{"formula": "Ti2Se", "sg": "P63/mmc, No. 194", "xc": "DFT (LDA)", "formation energy [eV/atom]": -0.8}
{"formula": "C2Si3", "sg": "C2/m, No. 12", "xc": "DFT-HSE06", "remark": "doubtful: it includes the strain energy of another functional's geometry", "formation energy [eV/atom]": 0.3}
{"formula": "SnPbSTe", "sg": "C2/m, No. 12", "xc": "SevenNet-l3i5 (machine-learned potential)", "formation energy [eV/atom]": -0.4}
{"formula": "AlRuMo", "sg": "I4mm, No. 107", "xc": "RPA@r²SCAN", "formation energy [eV/atom]": -0.4}